compound; symmetry; functional; result
monoclinic O5 Sb1 Ta1; Cc, No. 9; the study of doping limits (r²SCAN+rVV10, against HSE06's band edges); "p-type doping limit above the VBM 1.46 eV; n-type doping limit (E_CBM − E_F) 0.15 eV"
trigonal Ge2 Na3 Sc1 Se6; P312, No. 149; the study of doping limits (r²SCAN+rVV10, against HSE06's band edges); p-type doping limit above the VBM 0.56 eV
cubic Ca26 Ge1 S27; Fm-3m, No. 225; the study of doping limits (r²SCAN, against HSE06's band edges); "p-type doping limit above the VBM 0.63 eV; n-type doping limit (E_CBM − E_F) 1.23 eV"
KLa2PTe2; P-3m1; the study of doping limits (r²SCAN+rVV10, against HSE06's band edges); "p-type doping limit above the VBM 0.52 eV; n-type doping limit (E_CBM − E_F) -0.81 eV"
monoclinic H6 Mg1 S14 Sc8 Se2; C2, No. 5; the study of doping limits (r²SCAN, against HSE06's band edges); "p-type doping limit above the VBM 1.04 eV; n-type doping limit (E_CBM − E_F) 1.06 eV; lesser of the p-type doping limit above E_V and the n-type doping limit below E_C 1.04 eV"
triclinic Lu1 Nb11 O29; P1, No. 1; the study of doping limits (r²SCAN, against HSE06's band edges); p-type doping limit above the VBM 2.68 eV
W2SeS3; P63/mmc; the study of doping limits (r²SCAN+rVV10, against HSE06's band edges); "p-type doping limit above the VBM -1.72 eV; n-type doping limit (E_CBM − E_F) -1.06 eV"
trigonal Tl2S (thallium(I) sulfide); P31m, No. 157; the study of doping limits (r²SCAN+rVV10, against HSE06's band edges); p-type doping limit above the VBM -0.31 eV
orthorhombic Cu1 K1 Se3 Zr1; Cmcm, No. 63; the study of doping limits (r²SCAN, against HSE06's band edges); "p-type doping limit above the VBM -0.65 eV; n-type doping limit (E_CBM − E_F) -0.10 eV"
rhombohedral S1 Te1 Zn2; R3m, No. 160; the study of doping limits (r²SCAN, against HSE06's band edges); "p-type doping limit above the VBM -0.87 eV; n-type doping limit (E_CBM − E_F) -0.16 eV"
rhombohedral As5 Ga1 In4; R3m, No. 160; the study of doping limits (r²SCAN+rVV10, against HSE06's band edges); "p-type doping limit above the VBM -0.73 eV; n-type doping limit (E_CBM − E_F) -1.17 eV"
Na2Mg4GaAlTe8; P1; the study of doping limits (r²SCAN+rVV10, against HSE06's band edges); "p-type doping limit above the VBM 1.11 eV; n-type doping limit (E_CBM − E_F) 0.94 eV; lesser of the p-type doping limit above E_V and the n-type doping limit below E_C 0.94 eV"
CaB2C2; I4/mcm; the study of doping limits (r²SCAN, against HSE06's band edges); "p-type doping limit above the VBM -0.24 eV; n-type doping limit (E_CBM − E_F) -1.96 eV"
trigonal As1 K1 Te2 Y2; P-3m1, No. 164; the study of doping limits (r²SCAN+rVV10, against HSE06's band edges); "p-type doping limit above the VBM -0.20 eV; n-type doping limit (E_CBM − E_F) -1.14 eV"
tetragonal TlInTe2; I4/mcm; the study of doping limits (r²SCAN+rVV10, against HSE06's band edges); "p-type doping limit above the VBM -0.58 eV; n-type doping limit (E_CBM − E_F) -0.23 eV"
Cd2Al6Te11; P21; the study of doping limits (r²SCAN+rVV10, against HSE06's band edges); "p-type doping limit above the VBM 0.87 eV; n-type doping limit (E_CBM − E_F) 1.03 eV; lesser of the p-type doping limit above E_V and the n-type doping limit below E_C 0.87 eV"